DFT results

compound & case & functional & remark & energy (enthalpy) relative to AcBbA BcCaB stacking [meV per unit cell] \\
\hline
a bilayer of α-In2Se3-type In2S3 (fourfold side down) on α-In2Se3-type In2S3 (fourfold side up) in AcBbA AbBcA stacking & under a vertical pressure of 4 GPa, sites lettered from the bottom, anions in capitals & HSE06-D3(BJ) on r²SCAN+rVV10 geometries & not checked against measurements; a layer's own planes slip at some shifts, so it may keep its form only by symmetry; sensitive to the layer spacing, which this method didn't relax & 364.31 \\